Within DFT (r2SCAN), LiGe in I41/amd is found to have a maximum ρλ over the transport axes of 21.3 ×10⁻¹⁶ Ω m².
Ca3 In7 Pd4 in C2/m was studied in DFT (r2SCAN), where its maximum ρλ over the transport axes equals 28.3 ×10⁻¹⁶ Ω m².
Ba1 Cu2 Sb4 in Fddd was studied in r2SCAN+rVV10, where its maximum ρλ over the transport axes equals 57.4 ×10⁻¹⁶ Ω m².
Within DFT (r2SCAN), Mg1 Pd9 Sc2 in P4/mmm is found to have a maximum ρλ over the transport axes of 14.5 ×10⁻¹⁶ Ω m².
Within DFT (r2SCAN), Ag4 Ca1 Pd2 in I4/mmm is found to have a maximum ρλ over the transport axes of 20.5 ×10⁻¹⁶ Ω m².
Within DFT (r2SCAN), Ti5NbZn6 in Immm is found to have a maximum ρλ over the transport axes of 32.4 ×10⁻¹⁶ Ω m².
Within DFT (r2SCAN), Ge3 Ir2 Y3 in Cmcm is found to have a maximum ρλ over the transport axes of 35.9 ×10⁻¹⁶ Ω m².
YbGa6 in P4/nbm was studied in DFT (r2SCAN), where its maximum ρλ over the transport axes equals 35.9 ×10⁻¹⁶ Ω m².
SrV2As2 in I4/mmm was studied in DFT (r2SCAN), where its maximum ρλ over the transport axes equals 49.7 ×10⁻¹⁶ Ω m².
Within DFT (r2SCAN), Ba2 In1 Mg4 Si3 in P-4m2 is found to have a maximum ρλ over the transport axes of 210 ×10⁻¹⁶ Ω m².
MoRu5Ga4 in P4/mmm was studied in DFT (r2SCAN), where its maximum ρλ over the transport axes equals 23.9 ×10⁻¹⁶ Ω m².
Within DFT (r2SCAN), Bi1 In2 Pd6 in P-62m is found to have a maximum ρλ over the transport axes of 15.7 ×10⁻¹⁶ Ω m².